First-principles data

According to DFT-HSE06, AgHg2BS4 [Pmn21, orthorhombic] has a lattice parameter a of 7.849 Å, a lattice constant b of 6.611 Å, a lattice constant c of 6.432 Å, a crystal density of 6.449 g/cc, an average nearest-neighbour interatomic distance of 2.162 Å and a mean nearest-neighbour distance of S of 1.934 Å.

According to r²SCAN+D3(BJ), black phosphorus (P) (-0.75% [100] uniaxial strain) has a distance from phosphorus to the furthest atom in its first coordination sphere of 2.248 Å and a mean lateral strain ε_lat of 0.306 %.

At the DFT-r2SCAN level, KGaSiSeS3 [P1] shows a volume per atom of 27 Å3/atom.

According to SOGGA, V5RhZn2 [P-4m2, tetragonal] has an average DOS within approximately ±0.2 eV of the Fermi level of 1.250 states/eV per atom.

According to DFT-r2SCAN, wurtzite MgTe (pressure: 3 GPa) has a volumetric change of -6.647 %.

According to DFT-PBEsol, LaCuP2 [I-4m2, tetragonal] has a stiffness matrix element C13 of 57.24 GPa, a stiffness matrix element C33 of 158.6 GPa, a stiffness matrix element C44 of 80.89 GPa, a Poisson's ratio (Voigt–Reuss–Hill average) of 0.225, a polycrystalline longitudinal sound velocity of 5.716 km s⁻¹ and a shear sound speed (polycrystalline) of 3.405 km s⁻¹.

According to DFT-PBEsol, ordered Si0.25Ge0.75 [R3m, rhombohedral] ((0001) plane strained biaxially by +3%) has a volume per atom of 23 Å3/atom.

At the SOGGA11 level, FeCoGa2 [C2/m, monoclinic] shows a magnetization M of 0.1 μB per atom.

At the DFT-r2SCAN level, ordered Ga0.8Al0.2As [Imm2, orthorhombic] shows a lowest optical phonon frequency at Γ (imaginary shown as negative) of 66.67 1/cm, a mean phonon thermal conductivity κph at a temperature of 300 K of 31.96 W/(m·K) and an average κL at 300 K (isotopically pure) of 32.49 W/(m·K).

At the PET-OMat-S (machine-learned potential) level, Sc2TiNbO7 [Cm, monoclinic] shows a modulus of rigidity (Hill average) of 44.62 GPa, a Hill-averaged Young's modulus of 118.7 GPa, a Poisson's ratio (Voigt–Reuss–Hill average) of 0.330, a polycrystalline longitudinal sound velocity of 6.887 km s⁻¹, a shear sound speed (polycrystalline) of 3.466 km s⁻¹ and an elastic-constant Debye temperature TD of 480.9 K.

According to DFT-r2SCAN, AgHgPTe4 [Pc] (remark: without LO-TO splitting) has a highest-frequency Γ mode without LO–TO splitting of 336 1/cm.

According to DFT-HSE06, CsRbK2ZnAs2 [R3m, rhombohedral] has a computed smallest direct gap of 1.318 eV.

At the DFT-r2SCAN level, Cu2B2S3Se [C2] (+2% biaxial strain in the (001) plane) shows a lowest optical phonon frequency at Γ (imaginary shown as negative) of 93.30 1/cm, a ⟨ε∞⟩ of 8.049 and a mean long-wavelength refractive index of 2.837.

At the DFT-r2SCAN level, Ca2ScS3 [P-3m1, trigonal] shows an average DOS within approximately ±0.2 eV of the Fermi level of 0.296 states/eV per atom, a modulus of rigidity (Hill average) of 52.26 GPa, a Hill-averaged Young's modulus of 126.9 GPa, a stiffness matrix element C11 of 138.7 GPa, a stiffness matrix element C12 of 35.53 GPa and a stiffness matrix element C13 of 45.85 GPa.

According to r²SCAN+D3(BJ), 2H-WSe2 (-0.5% [11-20] uniaxial strain) has a mean lateral strain ε_lat of 0.093 %.

At the DFT (LDA) level, Ba2MgAl7 [P-4m2, tetragonal] (fixed Ba2ZnAl7 cell) (remark: doubtful) shows an average DOS within approximately ±0.2 eV of the Fermi level of 0.272 states/eV per atom.